1. Si(001)-(2×1)-H surface with the in-plane lattice strained +3.0% from its unstrained value, reaction H* + H* → H2(g) (recombinative desorption) at neighbouring atoms of two dimers in one row (Si-H and Si-H), A = 2.51 nm² per surface cell: r²SCAN+rVV10 E_ZPE(TS) − E_ZPE(initial state) -0.11 eV, ΔZPE of reaction (to separated products) -0.16 eV
2. α-cristobalite SiO₂(101) with 4.9 single Si-OH groups per nm², reaction O-BCl2* + H2O → O-BCl(OH)* + HCl (co-reactant's ligand exchange; following O-H* + BCl3 → O-BCl2* + HCl; the grafted B is bonded to one O of the surface), A = 1.63 nm² per surface cell: r²SCAN+rVV10 zero-point energy correction to the activation energy from the adsorbed state -0.10 eV, change in the transition-state energy on including ZPE, versus separated reactants 0.05 eV, zero-point vibrational energy (ZPVE) correction to the adsorption energy of the reactant before it reacts 0.14 eV, zero-point vibrational contribution to the energy of reaction, from isolated reactants to isolated products -0.01 eV
3. H/Si(110) surface, H-covered everywhere but the reaction site, reaction SiH2Cl2(g) → SiHCl2* + H* (dissociative adsorption) at two bonded surface atoms (bare Ge and bare Ge), A = 1.25 nm² per surface cell: r²SCAN+rVV10 zero-point energy correction to the activation energy from the adsorbed state -0.02 eV, change in the transition-state energy on including ZPE, versus separated reactants -0.02 eV, zero-point vibrational energy (ZPVE) correction to the adsorption energy of the reactant before it reacts 0.00 eV, ZPE correction to the reaction energy, separated reactants → product 0.02 eV
4. hydroxyl-covered α-Al₂O₃(0001) surface bearing 15.3 bridging OH groups nm⁻², reaction O-H* + AlMe2Cl → O-AlMeCl* + CH4 (first ligand exchange), A = 1.37 nm² per surface cell: r²SCAN+rVV10 zero-point energy correction to the activation energy from the adsorbed state -0.11 eV, change in the transition-state energy on including ZPE, versus separated reactants -0.04 eV, zero-point vibrational energy (ZPVE) correction to the adsorption energy of the reactant before it reacts 0.07 eV, zero-point vibrational contribution to the energy of reaction, from isolated reactants to isolated products 0.02 eV
5. a-Si₃N₄ surface model with 4.3 NH₂ sites and 4.3 NH sites per nm², etch step (*N)2SiF2 + HF(g) → (*N)SiF3 + *NH (HF breaking the Si-N back bond; once the site has reacted with 1 HF), attack on the 1.73 Å bond of the Si with pre-reaction bonds to F (1.59, 1.61 Å) and N (1.73, 1.75 Å), in a cell of 1.16 nm²: r²SCAN+rVV10 (remark: one patch of a glass that a learned potential made; one site of one small amorphous model; the surface is metastable, as it has a lower form) ZPE correction to the activation energy from the adsorbed state -0.03 eV, transition-state ZPVE relative to that of the separated reactants 0.04 eV, zero-point vibrational energy (ZPVE) correction to the pre-reaction adsorption energy 0.07 eV